DFT results

| Formula | Method | Remark | Result |
|---|---|---|---|
| pseudomorphic Cu/Rh(110) | GGA-PBEsol | the same calculation in r2SCAN+rVV10 missed its lab check on wetting | ΔE per atom for adding monolayer 1 from unstrained bulk metal (< 0 for wetting) -0.39 eV; film growth energy per atom for monolayer 2, referenced to the relaxed bulk metal -0.02 eV; film growth energy per atom for monolayer 3, referenced to the relaxed bulk metal 0.07 eV; areal energy cost of depositing the first monolayer from the bulk metal (negative if favorable) -0.61 J/m²; adsorption energy per atom of the first monolayer, free-atom reference (positive = exothermic) 4.46 eV; burial energy per atom of the first monolayer, below the substrate's top layer 0.64 eV |
| pseudomorphic Nb on Fe(100) | rev-vdW-DF2 | the same calculation in r2SCAN+rVV10 missed its lab check on wetting | ΔE per atom for adding monolayer 1 from unstrained bulk metal (< 0 for wetting) -0.11 eV; film growth energy per atom for monolayer 2, referenced to the relaxed bulk metal 0.14 eV; film growth energy per atom for monolayer 3, referenced to the relaxed bulk metal 0.18 eV; areal energy cost of depositing the first monolayer from the bulk metal (negative if favorable) -0.22 J/m²; burial energy per atom of the first monolayer, below the substrate's top layer 0.27 eV |
| pseudomorphic Co/Pd(111) | rev-vdW-DF2 | the same calculation in r2SCAN+rVV10 missed its lab check on wetting | ΔE per atom for adding monolayer 1 from unstrained bulk metal (< 0 for wetting) 0.56 eV; film growth energy per atom for monolayer 2, referenced to the relaxed bulk metal 0.07 eV; film growth energy per atom for monolayer 3, referenced to the relaxed bulk metal 0.33 eV; areal energy cost of depositing the first monolayer from the bulk metal (negative if favorable) 1.35 J/m²; adsorption energy per atom of the first monolayer, free-atom reference (positive = exothermic) 4.61 eV; burial energy per atom of the first monolayer, below the substrate's top layer -0.52 eV |
| pseudomorphic Pb film on monolayer MoS2 | r²SCAN+rVV10 | this method missed its lab check on wetting | ΔE per atom for adding monolayer 1 from unstrained bulk metal (< 0 for wetting) 0.51 eV; film growth energy per atom for monolayer 2, referenced to the relaxed bulk metal 0.09 eV; film growth energy per atom for monolayer 3, referenced to the relaxed bulk metal 0.20 eV; areal energy cost of depositing the first monolayer from the bulk metal (negative if favorable) 0.94 J/m²; adsorption energy per atom of the first monolayer, free-atom reference (positive = exothermic) 2.59 eV |
| pseudomorphic Zn/Al(111) | r²SCAN+rVV10 | this method missed its lab check on wetting | ΔE per atom for adding monolayer 1 from unstrained bulk metal (< 0 for wetting) 0.00 eV; film growth energy per atom for monolayer 2, referenced to the relaxed bulk metal 0.05 eV; film growth energy per atom for monolayer 3, referenced to the relaxed bulk metal 0.02 eV; areal energy cost of depositing the first monolayer from the bulk metal (negative if favorable) 0.01 J/m²; adsorption energy per atom of the first monolayer, free-atom reference (positive = exothermic) 1.68 eV; burial energy per atom of the first monolayer, below the substrate's top layer 0.07 eV |
| pseudomorphic Mg/Zr(0001) | GGA-PBEsol | the same calculation in r2SCAN+rVV10 missed its lab check on wetting | ΔE per atom for adding monolayer 1 from unstrained bulk metal (< 0 for wetting) -0.43 eV; film growth energy per atom for monolayer 2, referenced to the relaxed bulk metal -0.08 eV; film growth energy per atom for monolayer 3, referenced to the relaxed bulk metal -0.05 eV; areal energy cost of depositing the first monolayer from the bulk metal (negative if favorable) -0.78 J/m²; adsorption energy per atom of the first monolayer, free-atom reference (positive = exothermic) 2.14 eV; burial energy per atom of the first monolayer, below the substrate's top layer 0.76 eV |
| pseudomorphic gold on a bare WC (0001) surface terminated by tungsten | RPBE | the same calculation in r2SCAN+rVV10 missed its lab check on wetting | ΔE per atom for adding monolayer 1 from unstrained bulk metal (< 0 for wetting) -0.67 eV; film growth energy per atom for monolayer 2, referenced to the relaxed bulk metal -0.12 eV; film growth energy per atom for monolayer 3, referenced to the relaxed bulk metal -0.07 eV; areal energy cost of depositing the first monolayer from the bulk metal (negative if favorable) -1.48 J/m²; adsorption energy per atom of the first monolayer, free-atom reference (positive = exothermic) 3.13 eV |
| pseudomorphic Nb/Rh(110) | RPBE | the same calculation in r2SCAN+rVV10 missed its lab check on wetting | ΔE per atom for adding monolayer 1 from unstrained bulk metal (< 0 for wetting) -0.51 eV; film growth energy per atom for monolayer 2, referenced to the relaxed bulk metal 0.26 eV; film growth energy per atom for monolayer 3, referenced to the relaxed bulk metal 0.20 eV; areal energy cost of depositing the first monolayer from the bulk metal (negative if favorable) -0.77 J/m²; adsorption energy per atom of the first monolayer, free-atom reference (positive = exothermic) 6.89 eV; burial energy per atom of the first monolayer, below the substrate's top layer -0.81 eV |